| Crystal | Symmetry | Case | Method | Calculated band gap [eV] | experiment |
|---|---|---|---|---|---|
| O6 Sc1 Y3 | #148 | - | r²SCAN | 5.20 | - |
| Ba1 Cd1 P2 Sr1 | #36 | at the lattice parameters of BaSrZnP2 | HSE06 | 1.62 | - |
| Bi1 Ir1 S1 | #198 | - | PBE0-1/3 | 2.74 | - |
| Mo2 Pt1 S3 Se3 | #156 | - | SCAN+rVV10 | 0.00 | - |
| CuGaSe2 | P-4m2 | - | PBEsol | 0.00 | CuGaSe2 (chalcopyrite, I-42d): band gap = 1.7 eV (direct) |
| Sn1 V2 | #139 | under 3 GPa pressure | HSE06 | 0.00 | - |
| C1 Ge2 La1 W2 | #123 | - | HISS+SOC | 0.00 | - |
| Ag1 Lu1 Mg2 | #216 | - | LDA | 0.00 | - |
| Ca2Cd2SiGe | Imma | - | HISS+SOC | 0.00 | - |
| BeMg3S3Se | R3m | - | HSE06 | 3.71 | - |
| bismoclite (bismuth(III) oxychloride) | - | - | RS-DDH | 3.76 | band gap = 3.2 eV (tetragonal) |
| ordered In0.25Ga0.75Te0.75S0.25 | #156 | (0001)-plane biaxial strain: +2%, cell clamped out of plane | HSE06+D3 | 1.02 | - |
| NbP2 | C2/m | +3.6% uniaxial strain along [010] | LDA | 0.00 | - |
| cotunnite hafnium(IV) oxide | #62 | (001) in-plane biaxial strain of -1.2% | HSE06 | 4.98 | HfO2 (phase not stated): band gap = 6.0 eV (gate oxide) |
| Ga2 N2 Sb1 Ti3 | #156 | - | HSE06 | 0.00 | - |
| BaN2 | I4/mmm | - | vdW-DF-C09 | 0.00 | - |
| Al1 Cu1 | #191 | at the lattice parameters of NiAl | optB86b-vdW | 0.00 | unstrained Al1 Cu1 (body-centered orthorhombic): band gap = 0 eV (metallic, no gap) |
| As1 Ga1 In1 N1 | #6 | - | HSE06 | 0.00 | - |
| barium zinc oxide | #166 | under 2 GPa pressure | r²SCAN | 2.82 | - |
| Mg3 Mn1 O4 | #221 | - | HSE06 | 3.59 | - |
| Mg3 S2 Se1 Te3 Zn3 | #8 | [010] axis strained uniaxially by +1% | N12-SX | 2.62 | - |
| ordered Ba0.8Sr0.2O | #87 | - | GW (G0W0 from r2SCAN) | 3.49 | - |
| Ti2InC | P63/mmc | -1.5% uniaxial strain along [0001] | r²SCAN | 0.00 | unstrained Ti2InC (P63/mmc): band gap = 0 eV (a metal, no gap) |
| N1 Na1 S3 | #167 | - | r2SCAN+rVV10 | 0.00 | - |